Simulation summary

* KN3 (space group R-3m): BLYP+D3(BJ) formation energy per atom -0.44 eV atom⁻¹; vs lab value: KN3 (I4/mcm): formation enthalpy = -0.33 kcal/mol, or -0.00358 eV/atom
* Ga3La2Y (space group P4/mmm, #123): PBEsol lowest ω_opt(Γ) (< 0 if imaginary) 68.71 1/cm
* TiZr2HfO8 (space group P-42m, #111), (100) plane strained biaxially by +1%, remaining dimensions unchanged: r²SCAN lowest ω_opt(Γ) (< 0 if imaginary) 103.3 1/cm, mean electronic dielectric constant ε_∞ 5.240, mean long-wavelength refractive index 2.289
* Au7Fe (space group Fm-3m, #225): r2SCAN+rVV10 (remark: not the ground state) density of states within about 0.2 eV of the Fermi energy 0.854 states/eV per atom, spin polarization near the Fermi level -66.67 %, largest single-site spin moment (m_max) 3.329 μ_B
* ZrK2Cl2I4 (space group C2/m, #12): evGW@r2SCAN calculated lowest direct band-gap energy E_dir 4.531 eV
* BeCdSe2 (space group I-42d): HSE06 calculated band gap 2.77 eV
* NbTi2C2N (space group P3m1): SCAN density of states within about 0.2 eV of the Fermi energy 0.318 states/eV per atom
* TaNb (space group Fd-3m): HSE12s volume per atom 18.0 Å^3/atom